DFT results

With r²SCAN, we obtain for interstitial He in Zr4SiC3 (P63/mmc) a volume that one added He atom takes up of 6.6 Å³ and a change of the cell's net moment with one He atom added of 0.00 μB.
Calculations on strontium vanadium oxide (SrV4O9) (P4/n) with r2SCAN+U yield a theoretical band gap of 2.34 eV.
With r²SCAN, we obtain for Sc2Zr3Ge4 (Pnma) a bulk modulus of 108 GPa.
Calculations on kesterite CdCu2GeSe4 with r²SCAN yield a bulk modulus of 63 GPa.
With r²SCAN, we obtain for intermetallic Fe5Pt3 (Cmmm) a density of 13.23 g/cm³, an energy above competing phases of 32 meV/atom, a cohesive energy of 5.28 eV/atom and a states at Fermi level of 0.56 per eV per atom.
With r²SCAN, we obtain for thallium niobium oxide (Tl4Nb4O13) (R3m) a formation energy of -2.20 eV/atom.
With r²SCAN, we obtain for CrTi15N16 (Im-3m) a largest atomic moment of 2.22 μB, a magnetisation of 0.00 T, a size of the spin polarisation at Fermi level of 0.00 % and a lead of parallel spins over the best other order of -12 meV per magnetic atom.
With r²SCAN, we obtain for a (1-20) slab of bismuth zirconium oxide (BiZrO4) (P-1) a surface energy of 0.89 J/m2.
Calculations on Sn16Be15CP32 (P-4) with r²SCAN yield a net magnetic moment of 0.00 μB/atom.
With GGA-PBEsol, we obtain for LuSiB (P-6m2) a volume of 13.7 Å³/atom.
With r²SCAN, we obtain for V6Ti30C36N (Cm) (no spin) a volume of 9.8 Å³/atom.
With r²SCAN, we obtain for Hf4PdC3 (R-3m) a shear modulus of 106 GPa and a Young's modulus of 270 GPa.
With r²SCAN, we obtain for the (10-11) surface of Sc2Fe3Si (P63/mmc) a work function of 3.30 eV.
Calculations on RbSbTe2 (R-3m) with r2SCAN+rVV10 yield a net magnetic moment of 0.00 μB/atom.
With r2SCAN+rVV10, we obtain for Er2TeS (R3m) a volume of 23.6 Å³/atom.
Calculations on scandium bismuth selenide (Sc3Bi2Se) (Fddd) with r2SCAN+rVV10 yield a bulk modulus of 72 GPa.
Calculations on a neutral Zn-site vacancy in ZnCaSi2O6 clinopyroxene with r²SCAN yield a change of the net moment by a vacancy of 1.99 μB.
Calculations on titanium tungsten silicide (TiWSi) (Pnma) with r²SCAN yield a volume of 15.2 Å³/atom.
Calculations on Rb4SeBr2 (I41/amd) with r2SCAN+rVV10 yield a net magnetic moment of 0.00 μB/atom.
With HSE, we obtain for intermetallic SmAuCd (P-62m) (remark: 4f levels left out) a theoretical band gap of 0.00 eV.
Calculations on gallium niobium oxide (GaNb3O9) (Pmc21) with r²SCAN yield an electronic permittivity of 5.11, a lowest optical vibration at Γ of 38 cm⁻¹ and a highest vibration at Γ, with the longitudinal shift of 993 cm⁻¹.
With derived from a search for surface states (r2SCAN), we obtain for strontium zinc molybdenum oxide (Sr2ZnMoO6) (P21/c) (remark: may differ on a face or cut of like energy) a share of the crystal's semilocal gap that the face keeps of 84 %.
With HSE, we obtain for SnGeO3 (R-3) a theoretical least direct gap of 3.94 eV and a theoretical band gap with spin-orbit coupling of 2.80 eV.
With r2SCAN+rVV10, we obtain for ScGeTe3 (P-31m) a net magnetic moment of 0.00 μB/atom.
With r²SCAN, we obtain for gamma-Er2Si2O7 a bulk modulus of 152 GPa.
Calculations on platinum boride (Pt7B3) (P63mc) with r²SCAN yield a formation energy of -0.18 eV/atom.
With r²SCAN, we obtain for the (110) surface of SmRh (Pm-3m) a surface energy of 1.22 J/m2.
Calculations on AlAsO3 (R-3) (scheme: MBD-FI, parts: layers) with HSE06+TS (on r2SCAN+rVV10's structures) yield an exfoliation energy in HSE06+TS of 21.3 meV/Å².
With r²SCAN, we obtain for strontium gallium silicide (Sr4Ga3Si) (Pmm2) a net magnetic moment of 0.00 μB/atom.
Calculations on NaPd2H2 (I4/mmm) with r²SCAN yield a net magnetic moment of 0.00 μB/atom.
Calculations on the (10-1) surface of alpha-SrSiO3 (C2/c) with band alignment in G0W0 (on r2SCAN's bands) yield an ionisation energy by G0W0 at the most stable face of 9.20 eV and an electron affinity by G0W0 of 1.32 eV.
Calculations on Cu2SiTe2Se (Cmc21) with r²SCAN yield a volume of 24.1 Å³/atom.